| compound | case | functional | remark | result |
|---|---|---|---|---|
| a-Al<sub>2</sub>O<sub>3</sub> with an OH site density of 7.2 sites/nm² | reaction Mo(CO)6 → Mo(CO)5* + CO at a full inhibitor layer of (dimethylamino)trimethylsilane (bound by SiMe3(NMe2) + H* → SiC3H9* + C2H7N; 2.7 per nm²), 1.11 nm² cell | ωB97M-V//r²SCAN+rVV10 | not checked against measurements; from a constrained structure, not a true saddle; one patch of a glass that a learned potential made; the slab has a lower form | transition-state energy (relative to the separated reactants) 1.19 eV; activation barrier (from the adsorbed state) 1.87 eV |
| W (110), bare | reaction C6H18NSi2* + H2O → SiMe3(NHSiMe3) + OH* at a full inhibitor layer of hexamethyldisilazane (bound by SiMe3(NHSiMe3) → Si2C6H18N* + ½ H2; 2.0 per nm²), 1.48 nm² cell | optB88-vdW//r²SCAN+rVV10 | r2SCAN+rVV10 missed its lab check on layers' densities and losses; a higher saddle may lie on the way; some of the layer's molecules broke further as it was packed | transition-state energy (relative to the separated reactants) 0.03 eV |
| a-TiO<sub>2</sub> with an OH site density of 4.1 sites/nm² | reaction O-[C3H9Si]* + Hf(NMe2)4 → O-Hf(NMe2)3* + [C3H9Si]NMe2 (Hf(NMe2)4 = tetrakis(dimethylamido)hafnium) at a full inhibitor layer of (dimethylamino)trimethylsilane (bound by SiMe3(NMe2) + H* → SiC3H9* + C2H7N; 3.4 per nm²), less one molecule per cell,, 1.46 nm² cell | HSE06-D3(BJ)//r²SCAN+rVV10 | not checked against measurements; an unconfirmed saddle; one patch of a glass that a learned potential made | transition-state energy (relative to the separated reactants) 1.12 eV; activation barrier (from the adsorbed state) 2.08 eV |
| Si(100)-(2×1):H with one H per dimer atom | reaction Si-H* + MoOCl4 → Si-(MoOCl4·H)*, 1.18 nm² cell | r²SCAN+rVV10 | this method missed its lab check on barriers | transition-state energy (relative to the separated reactants) -0.08 eV |
| a-SiO<sub>2</sub> with an OH site density of 4.1 sites/nm² | reaction O-H* + AlMe2(OiPr) → O-AlMe(OiPr)* + CH4 (AlMe2(OiPr) = isopropoxodimethylaluminium), 1.45 nm² cell | HSE06-D3(BJ)//r²SCAN+rVV10 | r2SCAN+rVV10 missed its lab check on barriers; one patch of a glass that a learned potential made; the slab has a lower form | transition-state energy (relative to the separated reactants) -1.12 eV |
| Mo (110), bare | reaction [C4H7O]* + Ru(tmm)(CO)3 → [C4H7O]Ru(tmm)(CO)2* + CO (Ru(tmm)(CO)3 = tricarbonyl(trimethylenemethane)ruthenium) at a full inhibitor layer of butanal (bound by butanal → C4H7O* + ½ H2; 5.9 per nm²), less one molecule per cell,, 1.54 nm² cell | rev-vdW-DF2//r²SCAN+rVV10 | not checked against measurements; from a constrained structure, not a true saddle | transition-state energy (relative to the separated reactants) 2.76 eV; activation barrier (from the adsorbed state) 3.05 eV |
| amorphous Si3N4 with 4.3 NH2 and 4.3 NH per nm² | reaction N-H* + Hf(NMe2)4 → N-Hf(NMe2)3* + HNMe2 (Hf(NMe2)4 = tetrakis(dimethylamido)hafnium) at a full inhibitor layer of methanesulfonic acid (bound by MeSO3H + NH2* → CH3SO3* + NH3; 3.4 per nm²), less one molecule per cell,, 1.16 nm² cell | ωB97M-V//r²SCAN+rVV10 | not checked against measurements; its edge-sharing tetrahedra may be unusually reactive; one patch of a glass that a learned potential made; the slab has a lower form | transition-state energy (relative to the separated reactants) 0.15 eV; activation barrier (from the adsorbed state) 1.30 eV; shift of the transition-state energy by the inhibitor (inhibited less uninhibited surface, each at its best site) 1.14 eV; reaction energy (from the separated reactants to the adsorbed products) -0.26 eV; reaction energy (from the separated reactants to the separated products) -0.67 eV |
| Ru (0001), bare | reaction MoCl5 → MoCl5* (between the inhibitors) at a full inhibitor layer of butanal (bound by butanal → C4H7O* + ½ H2; 3.8 per nm²), 1.57 nm² cell | optB88-vdW//r²SCAN+rVV10 | not checked against measurements; the top may be a constrained point on the way into the layer | transition-state energy (relative to the separated reactants) -1.18 eV |
| Cu (111), bare | reaction [C5HF6O2]* + HfCl4 → Cl* + [C5HF6O2]HfCl3* at a full inhibitor layer of hexafluoroacetylacetone (enol) (bound by Hhfac → C5HO2F6* + ½ H2; 2.7 per nm²), 1.48 nm² cell | rev-vdW-DF2//r²SCAN+rVV10 | not checked against measurements; a higher saddle may lie on the way; the top may be a constrained point on the way into the layer | transition-state energy (relative to the separated reactants) 0.35 eV |
| amorphous phase of HfSiO<sub>4</sub> | reaction Si-O + H2O → Si-OH + H-O of one molecule with one Si-O bond, at one 1.65 Å bond picked for a low transition state, with the attacked Si bonded to 4 O, and the leaving O to 1 Si and 2 Hf at angles of 102° and 127° to the bond | rev-vdW-DF2 on r²SCAN+rVV10 geometries | barely checked against measurements; a learned potential made the glass; other bonds change too; probably about 0.2 eV too low, to judge by coupled cluster on molecules; the search is unsure in glasses with a metal; the highest of 2 saddles; the attacked bond doesn't fully break; a higher saddle may lie on the way | transition-state energy (relative to the free gas and the empty glass) -0.20 eV |
| a-Ta<sub>2</sub>O<sub>5</sub> with an OH site density of 4.7 sites/nm² | reaction [C4H9S]* + HfCl4 → Cl* + [C4H9S]HfCl3* at a full inhibitor layer of butanethiol (bound by BuSH + OH* → C4H9S* + H2O; 3.1 per nm²), less one molecule per cell,, 1.27 nm² cell | ωB97M-V//r²SCAN+rVV10 | not checked against measurements; an unconfirmed saddle; one patch of a glass that a learned potential made; the slab has a lower form | transition-state energy (relative to the separated reactants) -1.16 eV; activation barrier (from the adsorbed state) 0.77 eV |
| bare Co(0001) | reaction [C2H5O]* + HfCl4 → Cl* + [C2H5O]HfCl3 at a full inhibitor layer of ethanol (bound by EtOH → C2H5O* + ½ H2; 5.4 per nm²), less one molecule per cell,, 1.47 nm² cell | rev-vdW-DF2//r²SCAN+rVV10 | not checked against measurements; the reference layer relaxed to a lower form; the top may be a constrained point on the way into the layer | transition-state energy (relative to the separated reactants) 0.10 eV |
| bare HfO<sub>2</sub>(-111) in the monoclinic phase | reaction HfCp(NMe2)3 → Hf(C5H5)(NMe2)2* + NMe2* (dissociative adsorption), 1.31 nm² cell | RPBE//r²SCAN+rVV10 | r2SCAN+rVV10 missed its lab check on barriers; a higher saddle may lie on the way; the saddle covers only a later part of the step; the saddle may be that of another motion | transition-state energy (relative to the separated reactants) 1.15 eV; reverse barrier 0.28 eV |
| clean TiN(100) | reaction Ru(dmbd)(CO)3 → Ru(CO)3* + dmbd* (Ru(dmbd)(CO)3 = tricarbonyl(2,3-dimethylbutadiene)ruthenium) at a full inhibitor layer of ethanol (bound by EtOH → C2H5O* + ½ H2; 6.7 per nm²), 1.78 nm² cell | optB88-vdW//r²SCAN+rVV10 | not checked against measurements; from a constrained structure, not a true saddle | transition-state energy (relative to the separated reactants) 4.09 eV; activation barrier (from the adsorbed state) 4.68 eV; shift of the transition-state energy by the inhibitor (inhibited less uninhibited surface, each at its best site) 5.01 eV |
| disordered RuO2 layer on Ru(0001), with 3.8 OH per nm² (a model of ruthenium's native oxide) | reaction MoOCl4 → MoCl4* + O*, 1.57 nm² cell | RPBE//r²SCAN+rVV10 | r2SCAN+rVV10 missed its lab check on barriers; its electronic state is in doubt; one patch of a glass that a learned potential made; the reference surface relaxed to a lower form; the surface rearranged as it relaxed | transition-state energy (relative to the separated reactants) 0.53 eV |
| hydroxylated m-ZrO<sub>2</sub>(-111) with 4.5 bridging OH/nm² | reaction MoOF4 → MoOF3* + F*, 1.33 nm² cell | ωB97M-V//r²SCAN+rVV10 | r2SCAN+rVV10 missed its lab check on barriers | transition-state energy (relative to the separated reactants) -1.56 eV |
| hydrogenated a-SiCN containing 21 atom % H (Si<sub>46</sub>N<sub>32</sub>C<sub>26</sub>H<sub>28</sub> supercell) | reaction Si-H + HF → Si-F + H2 of one molecule with one Si-H bond, at one 1.49 Å bond picked as typical, with the attacked Si bonded to H at 1.49, N at 1.81, C at 1.94 and C at 2.13 Å, and the leaving H to 1 Si | PBE0-D3(BJ) on r²SCAN+rVV10 geometries | barely checked against measurements; the glass is a bond-switching model; this glass's gap and easiest reactions may be those of defects; probably about 0.2 eV too low, to judge by coupled cluster on molecules | transition-state energy (relative to the free gas and the empty glass) 1.14 eV; activation barrier (from the molecule's lowest state beside the bond) 2.09 eV |
| bare WC(0001), ending in W | reaction MoCl5 → MoCl4* + Cl* at a full inhibitor layer of aniline (bound by aniline → C6H6N* + ½ H2; 3.4 per nm²), 0.88 nm² cell | optB88-vdW//r²SCAN+rVV10 | not checked against measurements; from a constrained structure, not a true saddle; the top may be a constrained point on the way into the layer | transition-state energy (relative to the separated reactants) -1.41 eV |
| Pt (111), bare | reaction [C5H6O2]H* + Hf(NMe2)4 → [C5H6O2]Hf(NMe2)3* + HNMe2 (Hf(NMe2)4 = tetrakis(dimethylamido)hafnium) at a full inhibitor layer of acetylacetone (enol) (bound by Hacac → C5H7O2* + ½ H2; 2.4 per nm²), 1.67 nm² cell | optB88-vdW//r²SCAN+rVV10 | not checked against measurements | transition-state energy (relative to the separated reactants) -0.93 eV; activation barrier (from the adsorbed state) 0.10 eV; reaction energy (from the separated reactants to the adsorbed products) -2.41 eV; reaction energy (from the separated reactants to the separated products) -1.64 eV |
| P-doped silica glass (PSG, atomic P/Si = 1/8, Si<sub>32</sub>P<sub>4</sub>O<sub>74</sub> supercell) | reaction Si-O + H2 → Si-H + H-O of one molecule with one Si-O bond, at one 1.63 Å bond picked for a low transition state, with the attacked Si bonded to 4 O, and the leaving O to 2 Si at an angle of 132° to the bond | rev-vdW-DF2 on r²SCAN+rVV10 geometries | barely checked against measurements; the glass is a bond-switching model; probably about 0.2 eV too low, to judge by coupled cluster on molecules | transition-state energy (relative to the free gas and the empty glass) 2.08 eV; activation barrier (from the molecule's lowest state beside the bond) 2.21 eV |
| wurtzite-structure (B4) CoO(0001) with 5.7 bridging OH per nm², standing in for the native oxide of cobalt | reaction [C5H7O2]* + HfCl4 → Cl* + [C5H7O2]HfCl3* at a full inhibitor layer of acetylacetone (enol) (bound by Hacac + OH* → C5H7O2* + H2O; 2.8 per nm²), 1.40 nm² cell | HSE06-D3(BJ)//r²SCAN+rVV10 | not checked against measurements; from a constrained structure, not a true saddle | transition-state energy (relative to the separated reactants) -1.79 eV; activation barrier (from the adsorbed state) 0.59 eV |